Computed values

According to r2SCAN+rVV10, PbCdIn2Cl6 in P4mm has a mean Bader charge on lead atoms of 1.34 e, a mean Bader charge on cadmium atoms of 1.22 e, a mean Bader charge on indium atoms of 0.82 e and a mean Bader charge on chlorine atoms of -0.70 e.

At the r2SCAN level, La2GaGe6 in C2/m shows a mean Bader charge on lanthanum atoms of 1.44 e, a mean Bader charge on gallium atoms of 0.16 e and a mean Bader charge on germanium atoms of -0.51 e.

At the r2SCAN+rVV10 level, KLiHg2I6 in R-3 shows a mean Bader charge on potassium atoms of 0.82 e, a mean Bader charge on lithium atoms of 0.91 e, a mean Bader charge on mercury atoms of 0.46 e and a mean Bader charge on iodine atoms of -0.44 e.

According to r2SCAN, Ba2Rh4InSn in P-3m1 has a mean Bader charge on barium atoms of 1.26 e, a mean Bader charge on rhodium atoms of -0.73 e, a mean Bader charge on indium atoms of 0.29 e and a mean Bader charge on tin atoms of 0.09 e.

At the r2SCAN+rVV10 level, C16H14N2O6S2 in P2_1/c shows a mean Bader charge on carbon atoms of 0.14 e, a mean Bader charge on hydrogen atoms of 0.16 e, a mean Bader charge on oxygen atoms of -1.32 e, a mean Bader charge on nitrogen atoms of -1.42 e and a mean Bader charge on sulfur atoms of 3.15 e.

At the r2SCAN+rVV10 level, Tl2MgCl3F in Immm shows a mean Bader charge on thallium atoms of 0.75 e, a mean Bader charge on magnesium atoms of 1.77 e, a mean Bader charge on chlorine atoms of -0.78 e and a mean Bader charge on fluorine atoms of -0.91 e.

According to r2SCAN, Hf6CrSi2 in P-62m has a mean Bader charge on hafnium atoms of 0.98 e, a mean Bader charge on chromium atoms of -1.82 e and a mean Bader charge on silicon atoms of -2.02 e.

According to r2SCAN, Ti4CrSb2 in I4/mcm has a mean Bader charge on titanium atoms of 1.10 e, a mean Bader charge on chromium atoms of -1.67 e and a mean Bader charge on antimony atoms of -1.36 e.

According to r2SCAN, Pd2Pt3Sb2 in C2/m has a mean Bader charge on palladium atoms of -0.11 e, a mean Bader charge on platinum atoms of -0.50 e and a mean Bader charge on antimony atoms of 0.86 e.

At the r2SCAN+rVV10 level, Au2InAlTe4 in I-4 shows a mean Bader charge on gold atoms of -0.24 e, a mean Bader charge on indium atoms of 0.81 e, a mean Bader charge on aluminum atoms of 1.95 e and a mean Bader charge on tellurium atoms of -0.57 e.

At the r2SCAN level, Ru3Pt2 in C2/m shows a mean Bader charge on ruthenium atoms of 0.26 e and a mean Bader charge on platinum atoms of -0.39 e.

According to r2SCAN, Mg5Ag4Al4 in I4/m has a mean Bader charge on magnesium atoms of 1.50 e, a mean Bader charge on silver atoms of -2.35 e and a mean Bader charge on aluminum atoms of 0.48 e.

According to r2SCAN, Mn3Fe in I4/mmm has a mean Bader charge on manganese atoms of 0.12 e and a mean Bader charge on iron atoms of -0.36 e.

According to r2SCAN, ZrNb3Co8 in P3m1 has a mean Bader charge on zirconium atoms of 1.47 e, a mean Bader charge on niobium atoms of 0.87 e and a mean Bader charge on cobalt atoms of -0.51 e.

At the r2SCAN level, PdPtCu4 in Cmcm shows a mean Bader charge on palladium atoms of -0.27 e, a mean Bader charge on platinum atoms of -0.62 e and a mean Bader charge on copper atoms of 0.22 e.

According to r2SCAN+U, Ba3BiFe2O9 in P-3m1 has a mean Bader charge on barium atoms of 1.59 e, a mean Bader charge on bismuth atoms of 2.52 e, a mean Bader charge on iron atoms of 1.94 e and a mean Bader charge on oxygen atoms of -1.24 e.